First-principles data

Q: What does rVV10 give for As2S2Se (space group R-3m, no. 166) (lattice fixed to that of Sb2S2Se)?
A: The lowest zone-center optical phonon frequency (negative if imaginary) is -139.4 cm⁻¹.

Q: What does PET-MAD-S 1.6+D3(BJ) (machine-learned potential) give for TiSi4C5 (space group I-4m2, no. 119)?
A: The lowest zone-center optical phonon frequency (negative if imaginary) is 168.4 cm⁻¹, the lattice thermal conductivity at 300 K, averaged over x, y and z is 174.8 W/mK, the lattice thermal conductivity perpendicular to the c axis at 300 K is 217.3 W/mK and the Tr(κL)/3 at 300 K with zero isotopic mass variance is 200.7 W/mK.

Q: What does DFT-HSE06 give for IrC (space group P63/mmc, no. 194)?
A: The lowest zone-center optical phonon frequency (negative if imaginary) is -1062 cm⁻¹.

Task: estimate the DFT-PBEsol result for ordered Y2Se2.5S0.5 (space group P-1, no. 2).
Answer: lowest zone-center optical phonon frequency (negative if imaginary) 62.44 cm⁻¹, average electronic part of the relative permittivity 7.790 and n_avg (long-wavelength limit, mean over directions) 2.791

Task: estimate the HISS result for AgNi2Ga (space group P4/mmm, no. 123).
Answer: lowest zone-center optical phonon frequency (negative if imaginary) 104.5 cm⁻¹

Task: estimate the HSEsol result for BaCa4Cd (space group P4/mmm, no. 123) (biaxially strained by +3% in the (001) plane, cell otherwise fixed).
Answer: lowest zone-center optical phonon frequency (negative if imaginary) 38.92 cm⁻¹

Task: estimate the SevenNet-0 (machine-learned potential) result for TlGa3Al2N6 (space group P3m1, no. 156).
Answer: lowest zone-center optical phonon frequency (negative if imaginary) 47.46 cm⁻¹

Q: What does vdW-DF3-opt2 give for VRhZn (space group P4/nmm, no. 129) (-3% (001) biaxial strain)?
A: The lowest zone-center optical phonon frequency (negative if imaginary) is 73.99 cm⁻¹.